compound, system, theory, remark, "piezoelectric constant d33,f of a clamped film (along its normal) [pm/V]"
lanthanum-doped wurtzite AlN (8.33% of cation sites), "(0001) film at +3% biaxial strain, one quasi-random Al44La4N48 cell, single domain", r2SCAN meta-GGA, the same calculation in r2SCAN+rVV10 missed its lab check, 7.84
gadolinium-doped wurtzite AlN (16.7% of cation sites), "(0001) film at +2% biaxial strain, one quasi-random Al40Gd8N48 cell, single domain", r2SCAN meta-GGA, the same calculation in r2SCAN+rVV10 missed its lab check, 7.10